Simulation summary

## gas-phase dissociative ionization e⁻ + BMe(OH)2 → BMe(OH) + OH⁺ + 2 e⁻
CCSD(T)//ωB97X-D3(BJ) results
remark: not checked against measurements
minimum energy thermochemically required for the reaction at 0 K: 19.24 eV